Computed values

r2SCAN+rVV10 run on fivefold site of GaF₃(01-12), ligand transfer F* + B(CH3)3 → CH3* + BF(CH3)2, which hands CH3 to a top Ga atom (originally bonded to 5 F), 2.01 nm² cell finished: length of the new C-Ga bond in the product = 1.94 Å